Calculated properties

According to DFT-r2SCAN, a (012)-oriented surface of orthorhombic Ga4IrSr [Pmma, orthorhombic] has a work function Φ of 3.82 eV.
According to DFT-r2SCAN, Ta48MnSi15 [P1] has a B_0 of 219 GPa.
According to DFT-r2SCAN, orthorhombic MgBi2O6 [Pbcn, orthorhombic] has a formation energy per atom of -1.37 eV/atom.
According to DFT-r2SCAN, a (21-31)-oriented surface of hexagonal MoVTiN3 [P-62c, hexagonal] has a γ_surf of 3.18 J m⁻².
At the r²SCAN+rVV10 level, a (112)-oriented surface of tetragonal Ga3V [I4/mmm, tetragonal] shows a work function Φ of 4.37 eV.
At the r²SCAN+U level, La2Mo3O12 [C2/c] shows a B_0 of 59 GPa.
According to r²SCAN+U, cubic V2Mn3O8 [P4332, cubic] has a shear modulus of 48 GPa and an elastic modulus of 124 GPa.
At the DFT-r2SCAN level, BaPt4Si2 [P4/mmm] shows a total magnetic moment per atom of 0.00 μ_B/atom.
At the DD-r²SCANH with spin-orbit coupling level, rhombohedral AlLaSrGeO6 [R3, rhombohedral] shows a DD-r2SCANH minimum direct gap minus fundamental gap of 0.00 eV.
According to DFT-r2SCAN, cubic Ni16Nb6Si7 [Fm-3m, cubic] has a theoretical density of 8.07 g/cm3, a formation energy with respect to competing phases of -61 meV per atom, a cohesive energy E_c of 5.64 eV/atom and a D(E_F) of 0.63 per eV per atom.
According to PBEsol against the same mixture, monoclinic Al4BeB2O10 [P21/c, monoclinic] (compare: mixture) has a formation energy with respect to competing phases (PBEsol) of 26 meV per atom.
According to DFT-HSE06, cubic Cu3Lu3Sb4 [I-43d, cubic] has a computed minimum direct energy gap of 0.80 eV and a computed E_gap with SO coupling of 0.59 eV.